crystal  symmetry  system  experiment  method  remark  result
YCuTeS  P2₁/c, No. 14  -  -  r²SCAN+rVV10  -  volume 21 Å³ per atom
LiCuAl₂Te₄  I-4, No. 82  -  -  r²SCAN+rVV10  -  net magnetic moment 0.0 μB per atom
ordered Sr₀.₅Ca₀.₅AgBi  P2₁/m, No. 11  (1 1 -1) face  -  r²SCAN+rVV10  -  surface energy 0.7 J/m²
Zn2GeO3  P212121  -  -  r2SCAN  -  theoretical least direct gap 1.80 eV
Pd₃InSi₄  Pm, No. 6  -  -  r2SCAN  -  net magnetic moment 0.0 μB per atom
SrCaRuH6  F-43m  -  -  r2SCAN  -  theoretical band gap 2.7 eV
FeGa₂AlO₆  P-6m2, No. 187  -  -  r²SCAN+U  -  bulk modulus 213 GPa
Au₃P₂  Cmcm, No. 63  spin-paired calculation  -  r²SCAN+rVV10  -  volume 20 Å³ per atom
Au₂RuO₆  P-1, No. 2  -  -  r2SCAN  -  density 6.66 g/cm³; energy above competing phases 82 meV/atom; cohesive energy 3.75 eV/atom; states at Fermi level 0.28 per eV per atom
Li₄O(O₂)  Pnma, No. 62  -  -  r2SCAN  -  theoretical least direct gap 3.09 eV
ordered HfNbMn₃Ga₀.₅Al₀.₅  R3m, No. 160  (10-14) face  -  r2SCAN  -  surface energy 2.3 J/m²
Cu₃FeRh₄O₉  P1, No. 1  -  -  r²SCAN+U  -  formation energy -0.9 eV per atom
ScSiO₂N  Pna2₁, No. 33  -  -  r2SCAN  -  shear modulus 125 GPa; Young's modulus 301 GPa
Fe₂Ni₂PdAs₄  P4/mmm, No. 123  -  -  r²SCAN+rVV10  the magnetic order is undecided  net magnetic moment 0.6 μB per atom
Fe₆Ga₂B  Pnnm, No. 58  (0 1 2) face  -  r2SCAN  -  surface energy 1.8 J/m²
WFe4SiB2  I4/mcm  (110) surface  -  r2SCAN  -  surface energy 2.5 J/m²
HfW₄C₅  R3m, No. 160  (01-15) face  -  r2SCAN  -  surface energy 3.3 J/m²
TiMo₃N₄  P-3m1, No. 164  -  -  r2SCAN  -  bulk modulus 350 GPa
ordered Ba₀.₅Sr₀.₅NiO₂  I4/mmm, No. 139  -  -  r2SCAN  -  density 6.06 g/cm³; energy above competing phases 164 meV/atom; cohesive energy 4.98 eV/atom; states at Fermi level 0.27 per eV per atom
ZnSnSb2  P-42c  -  -  r²SCAN+rVV10  -  formation energy -0.1 eV per atom
Ta₂Si  I4/mcm, No. 140  spin-paired calculation  Ta2Si (Al2Cu type, I4/mcm): density 13.56 g/cm³  r2SCAN  -  density 13.48 g/cm³; cohesive energy 7.47 eV/atom; states at Fermi level 0.475 per eV per atom
La₂MnRh₄B₄  Fmmm, No. 69  -  -  r2SCAN  -  net magnetic moment 0.0 μB per atom
MgMoN2  R3m  -  -  r2SCAN  -  shear modulus 191 GPa; Young's modulus 461 GPa
CuHfO₃  P2₁, No. 4  -  -  r2SCAN  -  formation energy -2.5 eV per atom